Computed values

PBE gives Pt substituting for Ni (site 2 of 2) in Fe3Ni2 (P4/mmm) (25% Pt) a lattice constant a of 2.580 angstrom, a c-axis length of 18.12 angstrom, an avg. dopant–NN distance (12 neighbors) of 2.656 angstrom and a relative variation of the volume per atom of 5.834 %.